Simulation summary

According to GGA-PBEsol, orthorhombic CaCu2Al (space group Pna21) has a shear modulus of 39 GPa and a Young's modulus of 101 GPa. According to r2SCAN meta-GGA, monoclinic ScGaTi4Nb2O16 (space group P2) has a shear modulus of 81 GPa and a Young's modulus of 216 GPa. According to r2SCAN+rVV10, orthorhombic Zn3GaAsS3 (space group Pmm2) has a shear modulus of 38 GPa and a Young's modulus of 98 GPa. At the r2SCAN meta-GGA level, rhombohedral LaOF (space group R-3m) shows a shear modulus of 54 GPa and a Young's modulus of 140 GPa.